First-principles data

formula	system	functional	remark	result
amorphous multicomponent oxide with In, Ga and Zn cations in a mole ratio of 3:1:1	O atom (neighbours Ga at 1.90 Å (which has 4 O), In at 2.08 Å (5 O), In at 2.19 Å (6 O); 2.47 Å from the defect) at interstitial H (charge -1; as H on metal; nearest metals Zn at 1.6 Å, Ga at 1.8 Å, In at 3.1 Å, In at 3.3 Å and In at 3.3 Å)	HSE06 ΔSCF on r²SCAN geometries	not checked against measurements; a learned potential made the glass; usually not the lowest form at this charge; without the cell's charged background, about 0.2 eV higher per unit of positive charge	core-level O 1s binding-energy shift (relative to its element's mean in the defect-free film) -0.64 eV
single Au adatom at a square-microfacet (A-type) step on the Re(0001) surface	-	transition-state theory on r²SCAN+rVV10	this method missed its lab check on barriers	rate per path of hopping on the terrace (25 °C) 4.1e+08 s⁻¹; rate per path of hopping on the terrace (100 °C) 2.1e+09 s⁻¹; rate per path of hopping on the terrace (250 °C) 1.3e+10 s⁻¹; rate per path of hopping on the terrace (400 °C) 3.7e+10 s⁻¹